First-principles data

Cd4ZnSTeSe3 (C2, #5) / GGA-PBEsol / m_e*: 0.06 mₑ
ZrSSe (P2/m, #10) / vdW-DF / m_e*: 0.48 mₑ
Mg2ZnAl3Sb3Te3 (Cm) / WC / m_e*: 0.10 mₑ
Pb5S2I6 (C2/m, #12), freestanding sheet, 1L nanosheet / HSE12s / m_e*: 0.40 mₑ